DFT results

amorphous mixed oxide of indium, gallium and zinc in the atomic proportions 2:1:3, Zn atom (bonded to 5 O; 3.70 Å from the defect) at interstitial H (charge +1; as a hydroxyl; nearest metals Ga at 2.4 Å, In at 2.5 Å, Zn at 2.6 Å, Zn at 2.7 Å and In at 3.2 Å) / r2SCAN meta-GGA (remark: such values missed their lab check; a learned potential made the glass; includes a lasting rearrangement of the glass) / QCC C_Q for Zn-67: 16.7 MHz / electric-field-gradient (EFG) asymmetry η: 0.43
a-In-Zn-O (cation ratio In:Zn = 1:5), Zn atom (bonded to 4 O; 3.85 Å from the defect) (the higher in coupling of 2 such) at two interstitial H from a split H2 (charge 0; as one H on metal and a hydroxyl; the metals nearest to either H are Zn at 1.6 Å, Zn at 2.4 Å, Zn at 2.5 Å, In at 2.6 Å and In at 2.7 Å) / r2SCAN meta-GGA (remark: such values missed their lab check; a learned potential made the glass; includes a lasting rearrangement of the glass) / QCC C_Q for Zn-67: 41.0 MHz / electric-field-gradient (EFG) asymmetry η: 0.47
amorphous mixed oxide of indium, gallium and zinc in the atomic proportions 5:1:6, Zn atom (bonded to 3 O and 1 H; to 3 O without the defect; 2.08 Å from the defect) at an O vacancy holding two H (charge 0; as two H on metals; the missing O was bonded to 4 Zn; nearest metals Zn at 1.9 Å, Zn at 1.9 Å, Zn at 1.9 Å, Zn at 2.2 Å and Ga at 3.5 Å) / HSE06 on r²SCAN geometries (remark: such values missed their lab check; a learned potential made the glass) / QCC C_Q for Zn-67: 47.2 MHz
a-Ga-Zn-O (cation ratio Ga:Zn = 1:5), Zn atom (bonded to 4 O; 2.58 Å from the defect) at an O vacancy holding two H (charge +2; as one H on metal and a hydroxyl; the missing O was bonded to 1 Ga and 3 Zn; nearest metals Ga at 1.8 Å, Zn at 1.9 Å, Zn at 2.5 Å, Ga at 3.2 Å and Zn at 3.2 Å) / HSE06 on r²SCAN geometries (remark: such values missed their lab check; a learned potential made the glass) / QCC C_Q for Zn-67: 17.6 MHz
amorphous mixed oxide of indium, gallium and zinc in the atomic proportions 1:1:2, Zn atom (bonded to 4 O; 2.81 Å from the defect) at interstitial H (charge -1; as a hydroxyl; nearest metals Zn at 2.4 Å, Zn at 2.4 Å, Zn at 2.5 Å, Zn at 2.8 Å and In at 2.9 Å) / LAK on r²SCAN geometries (remark: such values missed their lab check; a learned potential made the glass; it may ionize in a larger cell; metals trap two of the electrons, and in HSE06 such forms are almost never as stable as charge +1; includes a lasting rearrangement of the glass; the sign means little, as η is near 1) / QCC C_Q for Zn-67: -11.5 MHz
a-Ga-Zn-O (cation ratio Ga:Zn = 5:1), Zn atom (bonded to 4 O at 2.00 to 2.03 Å), quenched, defect-free, sample ID 8 / LAK on r²SCAN geometries (remark: such values missed their lab check; a learned potential made the glass) / QCC C_Q for Zn-67: 23.1 MHz
a-Ga-Zn-O (cation ratio Ga:Zn = 1:2), Zn atom (neighbours O at 1.93, 1.94 and 2.00 Å; H at 1.69 Å; nearest metal Ga at 2.90 Å; 1.69 Å from the defect) at interstitial H (charge -1; as H on metal; nearest metals Zn at 1.7 Å, Ga at 1.8 Å, Ga at 2.7 Å, Zn at 2.8 Å and Zn at 3.0 Å) / r2SCAN meta-GGA (remark: such values missed their lab check; a learned potential made the glass; usually not the lowest form at this charge; includes a lasting rearrangement of the glass) / QCC C_Q for Zn-67: 12.4 MHz / electric-field-gradient (EFG) asymmetry η: 0.80
a-Ga-Zn-O (cation ratio Ga:Zn = 2:1), Zn atom (bonded to 4 O at 1.93 to 2.00 Å), quenched, defect-free, sample ID 5 / LAK on r²SCAN geometries (remark: such values missed their lab check; a learned potential made the glass; the sign means little, as η is near 1) / QCC C_Q for Zn-67: -8.4 MHz
a-In-Zn-O (cation ratio In:Zn = 1:3), Zn atom (bonded to 4 O; to 5 O without the defect; 2.66 Å from the defect) at interstitial H (charge +1; as a hydroxyl; nearest metals Zn at 2.4 Å, Zn at 2.5 Å, Zn at 2.7 Å, In at 2.8 Å and Zn at 3.0 Å) / LAK on r²SCAN geometries (remark: such values missed their lab check; a learned potential made the glass) / QCC C_Q for Zn-67: 30.3 MHz
amorphous In-Ga-Zn oxide (In:Ga:Zn = 1:2:1), Zn atom (bonded to 4 O; 3.84 Å from the defect) at interstitial H (charge -1; as a hydroxyl; nearest metals Ga at 2.4 Å, Zn at 2.6 Å, In at 3.0 Å, Ga at 3.1 Å and Ga at 3.5 Å) / LAK on r²SCAN geometries (remark: such values missed their lab check; a learned potential made the glass; it may ionize in a larger cell; metals trap two of the electrons, and in HSE06 such forms are almost never as stable as charge +1) / QCC C_Q for Zn-67: -10.5 MHz
a-In-Zn-O (cation ratio In:Zn = 1:2), Zn atom (bonded to 4 O; 3.67 Å from the defect) at an O vacancy (charge +2; the missing O was bonded to 4 Zn; nearest metals Zn at 2.0 Å, Zn at 2.4 Å, Zn at 2.8 Å, Zn at 2.8 Å and Zn at 3.1 Å) / LAK on r²SCAN geometries (remark: such values missed their lab check; a learned potential made the glass; includes a lasting rearrangement of the glass) / QCC C_Q for Zn-67: 21.7 MHz
a-In-Zn-O (cation ratio In:Zn = 2:1), Zn atom (bonded to 4 O at 1.95 to 2.03 Å), quenched, defect-free, sample ID 3 / r²SCAN with semicore states (remark: such values missed their lab check; a learned potential made the glass) / QCC C_Q for Zn-67: -8.4 MHz